Simulation summary

formula  symmetry  system  functional  on-site force constant (stiffest axis, with all other atoms held) [eV/Å²]  on-site force constant (middle axis, with all other atoms held) [eV/Å²]  on-site force constant (softest axis, with all other atoms held) [eV/Å²]
hexagonal La$_{2}$O$_{3}$  P$\bar{3}$m1  aluminum-hydrogen pair (Al$_{\mathrm{La}}$–H$_{\mathrm{i}}$), charge +1, C1 but nearly Cs symmetry, atom: the defect's Al, with 4 O as neighbours  DFT (r2SCAN)  27.2  24.6  21.7